Compound & Symmetry & Case & Theory & Remark & Result \\
\hline
CS14 & No. 166 & at 2 GPa & r²SCAN+rVV10 & - & theoretical Eg 2.65 eV \\
Ba2N5Zr2 & No. 123 & - & SevenNet-0 (machine-learned potential) & - & ΔEf -0.73 eV per atom \\
Cd6Cu & No. 148 & on the lattice of Ag6Cu & PBEsol & - & N(E) within ~0.2 eV of EF 0.301 states/eV per atom \\
AlTe2 & No. 2 & - & MVS & - & theoretical Eg 0.97 eV \\
Ni2Pd7SbSn2 & No. 164 & at 4 GPa & r2SCAN & - & a-axis length 4.403 Å; c 10.83 Å; ρ 11.15 g cm⁻³; mean nearest-neighbour (NN) spacing 2.665 Å; distance from tin to the closest atom in its first coordination shell 2.680 Å; distance from tin to the furthest atom in its first coordination sphere 3.166 Å \\
Ag2Al5Ta & No. 139 & - & PBEsol & without LO-TO splitting & top zone-centre optical mode 346 1/cm \\
Co5Ga3 & No. 65 & - & PET-OMat-S (machine-learned potential) & - & atomic volume 11.7 Å^3/atom \\
CoHfNiSi2 & No. 66 & +2.4% biaxial strain in the (001) plane & r2SCAN & doubtful & strain energy Es 18.21 meV/atom \\